Simulation summary

Task: estimate the DFT (PBEsol) result for AuAl3As2Se2 in P-4m2.
Answer: electron effective mass 0.08 m0